excess carbon atom in a-Ir45Ta55, one cell, most favorable site, Ta–2.16/2.17/2.17/2.18/2.21/2.22 Å, ZPE neglected / r2SCAN (remark: not checked against measurements; a learned potential made the glass) / solution energy at the most stable site (per atom, from diamond): -1.80 eV
excess oxygen atom in a-Ru70Ta30, in one cell, at the most stable site, with nearby atoms Ta 2.02, Ta 2.07, Ta 2.09, Ru 2.27 Å away, without zero-point energy / RPBE on rescaled r2SCAN geometries (remark: not checked against measurements; the glass itself settled at a site, which makes this unsure; a most stable site has a host atom moved to another place, and a lower one may have been missed; a learned potential made the glass) / solution energy at the most stable site (per atom, from triplet O2 gas): -2.00 eV
excess sulfur atom in a-WN, one cell, deepest site, neighbors: W (2.33 Å), W (2.39 Å), W (2.46 Å), W (2.68 Å), ZPE excluded / r2SCAN (remark: not checked against measurements; the glass itself settled at a site, which makes this unsure; a most stable site has a host atom moved to another place, and a lower one may have been missed; a learned potential made the glass) / solution energy at the most stable site (per atom, from triplet S2 gas): -0.93 eV
excess boron atom in a-Ti35Si22N43, in one cell, at the most stable site, with nearby atoms N 1.46, Ti 2.08, Ti 2.37, Ti 2.47 Å away, without zero-point energy / PBEsol on rescaled r2SCAN geometries (remark: not checked against measurements; a most stable site has a host atom moved to another place, and a lower one may have been missed; a learned potential made the glass) / solution energy at the most stable site (per atom, from α-rhombohedral B): -0.30 eV
an extra O atom in amorphous TiB2, in one cell, at the most stable site, with nearby atoms Ti 1.92, Ti 1.96, Ti 1.99, Ti 2.12 Å away, without zero-point energy / RPBE on rescaled r2SCAN geometries (remark: not checked against measurements; a learned potential made the glass) / solution energy at the most stable site (per atom, from triplet O2 gas): -3.18 eV
excess carbon atom in a-Ta4N5, one cell, most favorable site, Ta–2.09/2.16/2.16/2.19/2.19/2.23 Å, ZPE neglected / PBEsol on rescaled r2SCAN geometries (remark: not checked against measurements; a most stable site has a host atom moved to another place, and a lower one may have been missed; a learned potential made the glass) / solution energy at the most stable site (per atom, from diamond): -0.81 eV
an extra O atom in amorphous Ru80P20, mean over cells, without zero-point energy / RPBE on rescaled r2SCAN geometries (remark: not checked against measurements; a most stable site has a host atom moved to another place, and a lower one may have been missed; a learned potential made the glass) / solution energy at the most stable site (per atom, from triplet O2 gas): -0.20 eV
excess chlorine atom in a-W4N, in one cell, at the most stable site, with nearby atoms W 2.38, W 2.38, W 2.55, W 2.57, N 2.64, N 2.68, N 2.69, N 2.70 Å away, without zero-point energy / r2SCAN (remark: not checked against measurements; a learned potential made the glass) / solution energy at the most stable site (per atom, from Cl2 gas): 0.33 eV
an extra He atom in amorphous Ti37Al27C36, in one cell, at the most stable site, with nearby atoms Ti 1.99, C 2.57, C 2.63 Å away, without zero-point energy / PBEsol on rescaled r2SCAN geometries (remark: not checked against measurements; a site's energy may be too low, if the glass itself settled; a cell of the glass isn't fully settled; a most stable site has a host atom moved to another place, and a lower one may have been missed; a learned potential made the glass) / solution energy at the most stable site (per atom, from He gas): 1.35 eV
an extra H atom in amorphous W36Si14N50, in one cell, at the most stable site, with nearby atoms N 1.03, Si 2.23, W 2.63 Å away, without zero-point energy / PBEsol on rescaled r2SCAN geometries (remark: not checked against measurements; a learned potential made the glass) / solution energy at the most stable site (per atom, from H2 gas): -0.47 eV
excess fluorine atom in a-Hf41Si11N48, single supercell, most stable site, Hf/Hf/N neighbours at 2.07/2.18/2.77 Å, ZPE-uncorrected / RPBE on rescaled r2SCAN geometries (remark: not checked against measurements; a most stable site has a host atom moved to another place, and a lower one may have been missed; a learned potential made the glass) / solution energy at the most stable site (per atom, from F2 gas): -4.49 eV
excess nitrogen atom in a-Ta75Si25, averaged over structural models, ZPE neglected / PBEsol on rescaled r2SCAN geometries (remark: not checked against measurements; the glass itself settled at a site, which makes this unsure; a most stable site has a host atom moved to another place, and a lower one may have been missed; a learned potential made the glass) / solution energy at the most stable site (per atom, from N2 gas): -3.19 eV